Simulation summary

DFT-PBEsol predicts that AuNi2IO6 (space group R3) (at the lattice parameters of AgNi2IO6) (remark: doubtful: the cells may be in different spin or electronic states, so their differences needn't come from the stated change) has a largest atomic spin magnetic moment of 1.346 Bohr magnetons.